Simulation summary

Sc2Ir5AlB2 in P4/mbm by RPBE → RPBE E$_{ad}$(CO) -1.665 eV